compound, space group, theory, enthalpy of formation [eV atom⁻¹]
LaY3O, P4/mmm, DFT (PBEsol), -1.17